Calculated properties

Ni₆Co₆FeMn [P6̄, #174]
functional: PBEsol
energy of formation: 0.0 eV per atom

NiZrGe [Pnma, #62], (001) face, film thickness 10.9 Å
functional: PBEsol
density of states within about 0.2 eV of the Fermi level: 0.688 states/eV per atom

Pt₂SnS₄Se₂ [P3m1, #156], neutral sulfur monovacancy (V_S) (site 4 of 4), 36-atom supercell
functional: HSE06+D3
theoretical widest gap near the Fermi level: 0.549 eV
theoretical gap between filled and empty levels: 0.549 eV

VBa₂Se₄ [P2₁/m, #11]
functional: r2SCAN
net moment: 0.1 μB per atom